Computed values

| Compound | Space group | Functional | Formation energy from the elements [eV/atom] |
|---|---|---|---|
| Cu2S2Sr | I4/mmm | PET-OMat-S (machine-learned potential) | -0.9 |